Q: What does HSE06+D3(BJ) give for rhombohedral PdPt3Se8 (R-3m) (+1.8% shear strain between [11-20] and [0001])?
A: The density of states within about 0.4 eV of the Fermi level is 0.065 states/eV per atom.

Q: What does DFT (LDA) give for tetragonal Fe2MnSi (P4/mmm) (spins up-up-down)?
A: The density of states within about 0.4 eV of the Fermi level is 0.952 states/eV per atom, the spin polarisation near the Fermi level is 20.21 %, the largest spin moment on one atom is 2.391 μB and the energy relative to the parallel start is 84.53 meV per Mn atom.